Calculated properties

Formula	Case	Functional	Remark	Result
BuPO3H2 adsorbed on Mo(110), with half a layer of O in threefold hollows (2×1)	molecularly adsorbed at 0.55 per nm²	r2SCAN+rVV10	at best metastable, as a reacted form is lower in r2SCAN+rVV10	q_ads (Bader, net) 0.07 e; change in work function on adsorption (ΔΦ) -0.71 eV
RuH(PF2)2* on Ru(0001)	-	rev-vdW-DF2	some starts fell apart, so it may be short-lived	total net Bader charge summed over the adsorbate atoms -0.43 e; work function shift on adsorption at 1 adsorbate per 1.02 nm² 0.29 eV; top harmonic vibrational frequency of the adsorbed species 1332 cm-1